Simulation summary

Q: What does HSE06 give for Cs2H4Pd in I4/mmm, No. 139?
A: The elastic constant C44 is 4.78 GPa, the Poisson's ratio (Hill average) is 0.312, the longitudinal speed of sound in a polycrystal is 2.276 km/s, the transverse speed of sound in a polycrystal is 1.190 km/s and the elastic Debye temperature is 135.1 K.